DFT results

According to r2SCAN-L, PIO4 (I-4) (element: P) has a change of ³¹P's mean shielding with volume of -0.19 ppm per % and a max. ³¹P CSA span Ω of 55 ppm.